DFT results

We ran r2SCAN on Pd7Tl [Fm-3m] (on the lattice of Pd7Al) and found that its DOS within ~0.2 eV of EF is 1.246 states/eV per atom.